First-principles data

| formula | space group | system | functional | remark | defect formation energy [eV] |
|---|---|---|---|---|---|
| Ta3Mo5 | No. 123 | neutral Mo vacancy defect (Vac_Mo) (next to 2 Mo and 6 Ta), 32-atom simulation cell, Ta-rich chemical potentials | DFT-HSE06 | doubtful: it includes the strain energy of another functional's geometry | 3.80 |
| K4AgAuP2 | No. 12 | neutral P vacancy defect (Vac_P), relative to the pure elements, supercell of 32 atoms | DFT-r2SCAN | - | 3.17 |
| ZrTa2MoS8 | No. 25 | neutral Ta vacancy defect (Vac_Ta) (site 2 of 2), relative to the pure elements, supercell of 24 atoms | DFT-r2SCAN | doubtful: it includes the strain energy of another functional's geometry | 6.21 |
| LiGaMn2O6 | No. 146 | neutral Li vacancy defect (Vac_Li), relative to the pure elements, supercell of 40 atoms | DFT-PBEsol | - | 4.55 |
| CoPtNi6 | P4/mmm | neutral Pt vacancy, 32-atom cell, from the pure elements | SOGGA | doubtful: it includes the strain energy of another functional's geometry | 2.14 |
| SnGe11Si2 | No. 8 | neutral Ge vacancy defect (Vac_Ge) (site 9 of 11), relative to the pure elements, supercell of 42 atoms | DFT-r2SCAN | doubtful | 2.58 |
| ordered W0.5Mo0.5S1.5Se0.5 | No. 44 | neutral W vacancy defect (Vac_W), relative to the pure elements, supercell of 24 atoms | r²SCAN-L | doubtful: it includes the strain energy of another functional's geometry | 4.84 |
| NiAg2Zn5 | No. 139 | neutral Ni vacancy defect (Vac_Ni), relative to the pure elements, supercell of 32 atoms | vdW-DF2 | doubtful: it includes the strain energy of another functional's geometry | 0.13 |
| MnNi5P | No. 123 | neutral P-on-Mn antisite (P_Mn), relative to the pure elements, supercell of 28 atoms | DFT-HSE06 | doubtful: it includes the strain energy of another functional's geometry | -0.05 |
| YSc7 | Fm-3m | neutral Y vacancy, 32-atom cell, Y-rich | DFT (LDA) | doubtful: it includes the strain energy of another functional's geometry | 2.38 |
| RuPdGaAl | No. 47 | neutral Ru-on-Pd antisite (Ru_Pd), relative to the pure elements, supercell of 32 atoms | r²SCAN+rVV10 | - | 0.10 |
| NaSrCuF6 | P312 | neutral Na interstitial, 27-atom cell, from the pure elements | DFT-PBEsol | - | -3.52 |